DFT results

MgTe8 [C2], temperature: 300 by r²SCAN+rVV10 -> r2SCAN Boltzmann-transport lattice thermal conductivity κ_l along the best-conducting direction at 300 K 1.15 W/mK, isotopically pure average lattice thermal conductivity at 300 K (r2SCAN, BTE) 0.67 W/mK, r2SCAN BTE 4ph share of heat-carrying phonon scattering at T = 300 K 8.0 %, thermal-conductivity-weighted median phonon mean free path at 300 K from r2SCAN BTE calculations 7.9 nm, lattice thermal conductivity along the a axis at 300 K from the Boltzmann transport equation with r2SCAN 0.44 W/mK, component of the lattice thermal conductivity tensor along b at 300 K (DFT-r2SCAN, BTE) 1.15 W/mK